Calculated properties

Within LAK, Al₆InScN₈ (No. 12) (remark: doubtful: it includes the strain energy of another functional's geometry) is found to have a ΔE_f of -1.2 eV per atom.
The (100) surface of RbKSb2S4 (C2) (7.6 Å film) was studied in DFT (r2SCAN), where its calculated smallest valence-to-conduction band gap at the same k-point equals 2.205 eV.